DFT results

[r²SCAN+rVV10 shifted to the HSE06 gap] C₁₆H₁₂N₂O (P1̄): n (λ = 589 nm, E at 22° to a) = 1.62, refractive index for 589 nm light polarised parallel to the c-axis = 1.94, principal refractive index at 589 nm (17° from b) = 2.37